Computed values

We ran RPBE on rescaled r2SCAN geometries on cleavage through a sheet of La on Ir sites in the (111) plane of Ir [Fm-3m] (3.91 La per nm² or 1 per 4 primitive cells of the plane, neutral cell, cut between atomic planes 2.22 Å apart) (remark: the same calculation in r2SCAN missed its lab check; may be of another magnetic state) and found that its change in relaxed ideal work of fracture per La atom (energy at the new surface minus that in the bulk, negative if embrittling) is -3.77 eV and its relative change in relaxed work of separation with respect to the pure crystal is -55.6 %.
When a random O atom in Ga-Zn-O in the amorphous phase (Ga:Zn at. ratio 1:5) (pristine) is calculated with LAK with a full core hole on r2SCAN geometries (remark: such values missed their lab check; a learned potential made the glass), the center of gravity of the O K-edge absorption between 528 and 548 eV, averaged over the 3 sites with 2 Ga and 1 Zn nearest neighbors (1 eV broadening, calibrated against the experimental ZnO peak) is 538.83 eV, the center of gravity of the O K-edge absorption between 528 and 548 eV, averaged over the 6 sites with 1 Ga and 2 Zn nearest neighbors (1 eV broadening, calibrated against the experimental ZnO peak) is 538.63 eV, the center of gravity of the O K-edge absorption between 528 and 548 eV, averaged over the 22 sites with 1 Ga and 3 Zn nearest neighbors (1 eV broadening, calibrated against the experimental ZnO peak) is 538.56 eV and the site-averaged O K-edge XANES centroid for O coordinated by 4 Zn (24 sites, range 528–548 eV, broadening 1 eV, aligned to the experimental ZnO peak) is 538.48 eV.
We ran r2SCAN with semicore states on an In atom (bonded to 6 O at 2.13 to 2.41 Å) in amorphous In-Ga-Zn oxide (In:Ga:Zn = 2:1:3) (defect-free, quenched sample 6) (remark: such values missed their lab check, which had only other elements; a learned potential made the glass) and found that its ¹¹⁵In quadrupolar coupling constant C_Q is 226 MHz.
We ran r2SCAN meta-GGA on the yttrium–yttrium complex (Y_Zr–Y_Zr) in HfZrO4 [Pc] (ordered phase of the alloy, minimum-energy defect configuration at each q) (remark: not checked against measurements) and found that its P_min (q = 0), lowest principal value of the elastic dipole tensor Pij (P > 0 for expansion) is 10.8 eV, its intermediate eigenvalue of the elastic dipole tensor in charge state 0 (positive for lattice expansion) is 26.7 eV and its P1 in the 0 charge state (elastic dipole principal values ordered P1 ≥ P2 ≥ P3, positive for dilatation of the crystal) is 31.1 eV.